Computed values

formula & space group & theory & splitting of the top two valence bands [eV] \\
\hline
NbO6TiY & No. 163 & DFT (r2SCAN) & 0.00 \\